Relaxed structures from a DFT study of these cases:
- a Ge dangling bond (backed by three O) with added OH near the interface of GeO2 on Ge(001)
- a Ge dangling bond (backed by three O) near the interface of GeO2 on Ge(001)

They can include metastable forms and reference structures, such as a clean host or a free molecule. Learned potentials proposed many of the starting structures, and made any amorphous part.

A periodic cell (Ge124H6O64), relaxed in HSE06:
194
Lattice="11.3532 0 0 0 11.3532 0 0.4811 -0.3806 28.5721" pbc="T T T"
O 8.169 2.039 0.022
H 4.3 9.337 0.075
O 5.014 4.856 0.163
O 5.806 0.552 0.543
O 8.61 8.249 0.824
O 3.165 2.839 0.864
H 11.166 5.443 1.05
Ge 7.194 1.343 1.325
Ge 2.018 7.447 1.3
Ge 1.975 1.656 1.449
Ge 9.79 9.474 1.383
Ge 4.28 4.038 1.546
Ge 3.849 9.183 1.512
Ge 10.2 4.39 1.594
Ge 7.465 7.135 1.664
Ge 0.197 8.383 2.712
Ge 3.038 11.185 2.734
Ge 8.594 11.189 2.678
Ge 0.185 2.745 2.776
Ge 5.909 2.774 2.844
Ge 2.935 5.645 2.761
Ge 5.734 8.364 2.864
Ge 8.733 5.618 3.06
Ge 10.066 1.264 4.104
Ge 4.482 1.254 4.181
Ge 1.554 4.198 4.21
Ge 1.521 9.879 4.179
Ge 7.181 9.858 4.194
Ge 7.255 4.162 4.325
Ge 4.394 6.915 4.283
Ge 10.215 7.044 4.312
Ge 3.021 2.728 5.549
Ge 8.708 2.69 5.613
Ge 2.964 8.424 5.596
Ge 8.672 8.462 5.593
Ge 0.104 11.255 5.608
Ge 5.807 5.543 5.716
Ge 0.201 5.572 5.71
Ge 5.849 11.254 5.678
Ge 1.565 1.334 6.977
Ge 10.098 4.131 7.049
Ge 7.265 7.022 7.018
Ge 4.399 9.82 7.034
Ge 7.284 1.31 7.069
Ge 4.393 4.103 7.078
Ge 1.608 7.004 7.086
Ge 10.061 9.849 7.063
Ge 2.971 -0.092 8.403
Ge 8.664 5.581 8.417
Ge 5.839 8.413 8.45
Ge 8.673 -0.098 8.507
Ge 0.178 2.726 8.451
Ge 5.845 2.712 8.471
Ge 3.008 5.562 8.493
Ge 11.494 8.409 8.455
Ge 7.259 4.177 9.845
Ge 1.583 9.835 9.835
Ge 4.388 1.297 9.85
Ge 10.123 1.319 9.892
Ge 1.574 4.136 9.897
Ge 4.448 6.986 9.886
Ge 10.068 6.978 9.864
Ge 7.235 9.827 9.901
Ge 8.699 2.79 11.247
Ge 0.191 -0.13 11.279
Ge 5.769 -0.118 11.282
Ge 3.012 2.715 11.305
Ge 5.845 5.548 11.298
Ge 11.487 5.563 11.277
Ge 3.015 8.437 11.256
Ge 8.659 8.392 11.3
Ge 7.194 1.396 12.567
Ge 1.583 7.004 12.625
Ge 1.621 1.251 12.716
Ge 4.416 4.152 12.734
Ge 10.099 4.159 12.74
Ge 7.232 6.969 12.724
Ge 10.123 9.808 12.683
Ge 4.377 9.832 12.764
Ge 8.618 -0.031 13.879
Ge 5.843 2.719 14.135
Ge 11.564 2.683 14.075
Ge 2.956 5.603 14.075
Ge 5.776 8.367 14.139
Ge 11.582 8.379 14.11
Ge 8.676 5.599 14.152
Ge 2.986 -0.124 14.267
Ge 7.304 9.866 15.3
Ge 10.057 1.247 15.362
Ge 1.619 4.116 15.48
Ge 10.18 6.962 15.546
Ge 4.511 1.262 15.639
Ge 7.256 4.16 15.55
Ge 4.269 7.018 15.603
Ge 1.554 9.759 15.707
Ge 9.167 8.948 16.54
Ge 10.896 10.761 16.696
Ge 8.937 2.877 16.775
Ge 3.326 3.031 16.898
Ge 11.342 5.259 16.878
Ge 5.639 5.455 16.858
Ge 6.012 11.127 16.892
O 10.076 4.103 17.288
Ge 2.942 8.38 17.266
O 4.5 4.237 17.474
H 6.898 0.622 17.802
O 6.377 6.434 18.146
O 8.417 8.814 18.146
H 0.583 5.611 18.22
O 10.864 0.126 18.326
O 8.461 2.16 18.324
O 2.523 2.467 18.37
Ge 4.682 9.721 18.373
O 2.089 7.382 18.534
O 10.666 7.463 19.308
O 3.936 11.06 19.253
O 6.766 3.929 19.54
Ge 9.205 8.392 19.636
O 5.517 8.741 19.594
O 1.127 9.655 19.649
Ge 6.364 7.223 19.707
Ge 8.254 3.027 19.816
Ge 0.954 7.928 19.764
Ge 11.137 10.75 19.876
Ge 2.623 2.964 20.037
O 9.656 3.98 20.192
O 3.852 4.182 20.216
O 7.959 7.472 20.413
O 1.131 3.735 20.467
O 9.747 9.839 20.455
Ge 5.502 4.425 20.663
Ge 3.993 0.225 20.902
O 11.648 0.656 20.924
O 5.633 6.147 20.884
O 2.941 1.596 21.059
O 8.021 1.928 21.145
O 5.621 0.695 21.301
Ge 10.973 3.811 21.322
O 1.213 7.477 21.428
O 3.537 10.244 21.914
Ge 6.548 1.941 22.082
O 5.851 3.541 22.122
O 10.926 5.29 22.208
O 10.691 2.586 22.519
Ge 11.368 0.988 22.618
O 5.688 8.395 22.578
Ge 0.43 6.669 22.776
O 10.425 10.977 23.138
Ge 4.459 9.507 23.189
O 1.419 1.022 23.647
O 3.404 2.986 23.637
O 10.454 7.496 23.617
O 6.891 1.606 23.732
O 7.702 6.393 23.691
Ge 6.123 7.163 23.763
O 1.727 6.277 23.878
O 4.678 6.146 23.976
H 3.946 3.657 24.062
O 3.267 8.638 24.12
O 5.101 10.809 24.151
O 7.986 10.409 24.41
Ge 6.629 0.138 24.605
Ge 2.136 2.294 24.595
Ge 9.23 6.674 24.595
Ge 3.199 6.952 24.552
Ge 9.622 10.985 24.685
O 0.955 3.529 24.921
O 9.621 1.317 25.063
O 9.998 5.207 25.157
O 6.067 8.221 25.163
H 9.89 1.669 25.925
O 10.28 9.919 25.864
O 2.852 1.589 26.023
Ge 11.23 4.316 26.013
O 8.736 7.605 26
O 6.531 0.619 26.277
O 3.084 6.711 26.281
O 1.643 10.334 26.401
Ge 7.107 7.985 26.523
O 10.427 3.03 26.915
O 0.519 7.822 26.877
Ge 2.691 0.205 27.049
Ge 11.555 9.527 26.953
O 0.825 5.174 27.211
O 6.415 6.579 27.272
Ge 1.736 6.673 27.42
O 4.222 10.783 27.389
O 6.897 9.414 27.499
Ge 5.962 10.912 27.522
O 8.119 4.331 27.72
Ge 9.362 3.244 28.308
O 1.838 0.664 28.499
Ge 6.954 5.419 28.46
O 10.998 9.909 28.564
